When a surface Hf atom (bonded to 6 O; 0.9 Å below the adsorbate-free surface's top heavy atom) beside reacted acetylacetone (enol) (split into C5H7O2 (on Hf) and H (on O)) on clean (001) face of HfO$_2$ in the monoclinic phase (coverage 0.95 × 10¹⁴ cm⁻²) is calculated with HSE06 ΔSCF on r2SCAN+rVV10 geometries (remark: its lab check passed, but had no case like this; the surface is metastable, as it has a lower form; its calibration, in a metal, may not carry over; other products may be lower; less sure for a transition metal in a compound), the core-level Hf 4f7/2 binding energy (from the vacuum level of the adsorbate-free surface, calibrated to one measured line) is 22.02 eV.